Simulation summary

According to DFT (r2SCAN), the (010) facet of scandium aluminum nitride ScAl5N6 (space group C2/m, No. 12) (d_slab = 8.8 Å) has a conduction band minimum below the vacuum level of 3.69 eV.